[DD-r²SCANH] Sc2ZnSiO6 (space group R3): calculated band gap E_g = 6.90 eV